DFT results

A surface Hf atom (bonded to 6 O, and to O of the adsorbate; 1.8 Å below the adsorbate-free surface's top heavy atom) beside the adsorbed product of the step O-H* + O-Ti(OiPr)3* → (O)2Ti(OiPr)2* + iPrOH (earlier: Ti(OiPr)4 binds at O-H and loses OiPr as iPrOH) on hydroxylated (-111) face of monoclinic-phase HfO2 bearing 2.3 terminal and 2.3 bridging OH groups per square nanometer (coverage 0.76 per nm²) was studied in PBEsol ΔSCF on r2SCAN+rVV10 geometries (remark: its lab check passed, but had no case like this; its calibration, in a metal, may not carry over; the product may have lower forms; less sure for a transition metal in a compound), where its EB(Hf 4f7/2) (adsorbate-free surface E_vac = 0, calibrated to one experimental line) equals 21.02 eV.